DFT results

PBEsol+D3 gives orthorhombic Ag2SiS3 (space group Cmc2_1, No. 36) an effective mass of electrons of 0.20 m_0.
DFT (PBEsol) gives trigonal Co4S3OCl4 (space group P3m1, No. 156) an effective mass of electrons of 1.66 m_0.
DFT (r2SCAN) predicts that rhombohedral LaScIn2O6 (space group R-3, No. 148) has an effective mass of electrons of 0.42 m_0.
WC predicts that NaCaAsO4 (space group I-4) has an effective mass of electrons of 0.55 m_0.
DFT-LDA predicts that trigonal Cd3Mg3S2Se4 (space group P-3m1, No. 164) (remark: doubtful: the gap is so narrow that the bands may be inverted) has an effective mass of electrons of 0.25 m_0.
TASK predicts that hexagonal KLiTe (space group P-6m2, No. 187) has an effective mass of electrons of 0.70 m_0.
mBEEF gives monoclinic CsSiH2 (space group C2, No. 5) an effective mass of electrons of 0.55 m_0.
DFT (r2SCAN) predicts that rhombohedral K4CdAs2 (space group R-3m, No. 166) (at 2 GPa) has an effective mass of electrons of 0.27 m_0.
DFT (r2SCAN) predicts that monoclinic IrSnS (space group P2_1/c, No. 14) has an effective mass of electrons of 1.52 m_0.
optB88-vdW gives Ag2ZnI4 (space group P-42m) an effective mass of electrons of 0.24 m_0.
optPBE-vdW predicts that NaAuICl (space group R3m) has an effective mass of electrons of 0.44 m_0.
DFT-LDA gives cubic MgZrIrTl (space group F-43m, No. 216) an effective mass of electrons of 1.06 m_0.
r2SCAN+SOC gives triclinic ZnAl2SeTe3 (space group P1, No. 1) an effective mass of electrons of 0.23 m_0.
DFT (r2SCAN) predicts that CaZrPbO5 (space group P-1) has an effective mass of electrons of 0.47 m_0.
rev-vdW-DF2 gives monoclinic ordered SnSe1.25S0.75 (space group Cm, No. 8) (remark: doubtful: the gap is so narrow that the bands may be inverted) an effective mass of electrons of 0.32 m_0.
vdW-DF3-opt1 gives monoclinic AsSBr (space group P2_1/m, No. 11) an effective mass of electrons of 0.27 m_0.